Simulation summary

Task: estimate the rev-vdW-DF2 result for a cycloocta-1,5-diene adlayer on Cu(111) (0.9 nm² cell, cod: 1,5-cyclooctadiene) (remark: at best metastable in rev-vdW-DF2; a forced packing, past saturation).
Answer: φ (coverage 4.4 nm⁻²) 3.71 eV and Bader net charge per adsorbed species (mean) at 4.4/nm² -0.15 e

Q: What does PBEsol on rescaled r2SCAN geometries give for a free-standing 0.95 nm thick (110) film of Ir in Fm-3m (7 atomic layers) (remark: this method missed its lab check on elements' work functions)?
A: The work function Φ is 5.13 eV.